Calculated properties

PET-MAD-S 1.6 (machine-learned potential) run on KVBrCl5 in Imm2 (remark: doubtful: the cell and its end members may not have kept one structure) finished: alloy formation enthalpy from the F-43m parent compounds KVCl6 and KVBr6 = -0.671 meV/atom
DFT (r2SCAN) run on orthorhombic KVBr5Cl in Imm2, no. 44 (remark: doubtful: the cell and its end members may not have kept one structure) finished: alloy formation enthalpy from the F-43m parent compounds KVCl6 and KVBr6 = -5.137 meV/atom